Computed values

| Formula | Symmetry | Case | Theory | Remark | Result |
|---|---|---|---|---|---|
| the second transition state in the aqueous cleavage of the Ge-Ge bond of GeH2(GeH3)-GeH3 (a cluster model of germanium) by OH⁻ | - | 3 further explicit waters, etchant at 1 mol/L, direct path with no adduct; at this point: H transfer | ωB97M-V/SMD//B3LYP-D4 | - | intrinsic atomic orbital charge on the central Ge 0.67 e; intrinsic atomic orbital charge on the leaving Ge -0.04 e |
| hydroxylated α-Al2O3(0001), with 15.3 bridging OH per nm² | - | adsorbed product of the step O-H* + InMe3 → O-InMe2* + CH4, coverage 0.73 per nm² | r²SCAN on r²SCAN+rVV10 geometries | the product may have lower forms | shift of the vacuum level by the adsorbate (relative to the adsorbate-free surface) 0.25 eV |
| IrAl intermetallic | Pm-3m, no. 221 | W_{Ir} | RPBE + defect scattering theory | not checked against measurements; may not be converged with the cell's size; spin-orbit coupling would change it | residual resistivity in the dilute limit 11.7 μΩ cm per at.% |
| AlH2(MeCp) adsorbed on Al/Sc-terminated Al3Sc(111) | - | - | rev-vdW-DF2 | this method missed its lab check; some starts fell apart, so it may be short-lived | adsorption energy (negative if bound) -1.81 eV; formation energy (against Al(s), CH4(g) and H2(g)) 5.28 eV |
| tungsten | Im-3m, no. 229 | under [100] uniaxial tensile stress | r²SCAN | - | transverse strain (along [010], at 1% tensile strain) -0.3 %; transverse strain (along [010], at 2.5% tensile strain) -0.7 %; transverse strain (along [010], at 5% tensile strain) -1.3 %; transverse strain (along [010], at 7.5% tensile strain) -2.0 %; transverse strain (along [010], at 10% tensile strain) -2.7 %; transverse strain (along [010], at 12.5% tensile strain) -3.6 % |
| α-cristobalite SiO2(101) with 4.9 single silanols per nm² | - | band of the S-H stretch of SH bonded to Hf (one mode per cell) at the reacting site after the step O-HfCl3* + H2S → O-HfCl2(SH)* + HCl (earlier: HfCl4 binds at O-H and loses Cl as HCl), 1.6 nm² cell | r²SCAN+rVV10 | such values missed their lab check in r2SCAN+rVV10; the product may have lower forms | harmonic wavenumber 2668 cm-1; anharmonic wavenumber (Morse estimate) 2563 cm-1; harmonic wavenumber with D in place of H 1915 cm-1 |
| 4H-silicon carbide | - | H_{i}-Al_{Si}, 4H polytype, charge -1, spin 1/2, on the quasi-cubic site of Si, about Cs symmetry, nucleus: C with 4 Si at 1.88 to 1.91 Å, 2.3 Å from the atom with the most spin | r²SCAN on HSE06 geometries | this charge is never the stable one; in a test radical the isotropic part was over 25% off the all-electron value | isotropic ¹³C hyperfine coupling a 19.8 MHz; axial ¹³C hyperfine coupling b (A∥ = a + 2b) 4.00 MHz |
| bare RuAl (110) substrate | - | surface Al atom (bonded to 6 Ru and 3 Al, and to N and C of the adsorbate; 0.3 Å below the adsorbate-free surface's top heavy atom) beside intact adsorbed pyridine, adsorbed at an areal density of 1.00/nm² | PBEsol ΔSCF on r²SCAN+rVV10 geometries | its lab check passed, but had no case like this | core-level Al 2p3/2 binding-energy shift (relative to the substrate's own line) 0.49 eV |
| ScAl intermetallic | Pm-3m, no. 221 | Cl_{i} migration, at the energy maximum along the 3D migration pathway, 1 Al and 2 Sc around Cl, host Al pushed off regular sites | r²SCAN | rough, from a coarse k-mesh | relaxation volume 29.4 Å³ |
| gaseous TaOCl3⁺ | - | doublet, cation of: trichlorooxotantalum | ωB97X-D3(BJ) | - | zero-point energy 0.171 eV; lowest harmonic wavenumber 60 cm-1; highest harmonic wavenumber 727 cm-1 |
| Si2N2O | Cmc21 | N on O's site next to a vacancy of O, charge +2, spin 1/2, about Cs symmetry, nucleus: Si with 1 O at 1.62 Å and 3 N at 1.71 to 1.73 Å, 3.88 Å from the atom with the most spin, mean of 2 alike | r²SCAN on HSE06 geometries | the isotropic part lacks core polarization | isotropic ²⁹Si hyperfine coupling a 1.88 MHz; axial ²⁹Si hyperfine coupling b (A∥ = a + 2b) -0.31 MHz |
| AlN(0001) with 0.75 ML NH2 + 0.25 ML NH3 on the surface Al atoms | - | reaction N-H* + SiMe2(NMe2)2 → N-SiMe2(NMe2)* + HNMe2 (SiMe2(NMe2)2 = bis(dimethylamino)dimethylsilane), at a gas pressure of 10 Pa, in a 1.00 nm² simulation cell | transition-state theory on r²SCAN+rVV10 | this method missed its lab check on sticking probabilities; includes a surface proton's move; the polar slab has an unscreened field | log10 of the reverse rate constant in s⁻¹ (250 °C) -5.4 |
| gas-phase dissociative ionization e⁻ + TiCl3(NHMe) → TiCl3 + NHMe⁺ (rearranged) + 2 e⁻ | - | - | CCSD(T)//ωB97X-D3(BJ) | not checked against measurements; some of this molecule's thresholds have a large triples correction | thermochemical threshold energy at 0 K 9.45 eV |
| intermediate of the gas-phase ligand exchange Co(tmeda)Cl2 + AlH3 → CoH(tmeda)Cl + AlH2Cl | - | quartet, with both the old and the new bonds; tmeda: tetramethylethylenediamine | ωB97M-V//ωB97X-D3(BJ) | not checked against measurements | enthalpy at 298 K relative to the separated reactants -119.5 kJ/mol |
| α-germanium selenide | - | Sn_{Se}, Δμ_i = 0 for all elements, relative to the elemental phases | HSE06 | not checked against measurements | formation energy with Fermi level in mid gap 2.17 eV; most stable charge with Fermi level in mid gap 0.00 e; formation energy with Fermi level at valence band top (charge 0) 2.17 eV; formation energy with Fermi level at valence band top (charge -1) 2.98 eV; formation energy with Fermi level at valence band top (charge -2) 3.79 eV |
| the gas-phase ion-pair formation e⁻ + WOS2 → WS2⁺ + O⁻ + e⁻ | - | - | ωB97M-V//ωB97X-D3(BJ) | not checked against measurements | thermochemical threshold energy at 0 K 13.00 eV |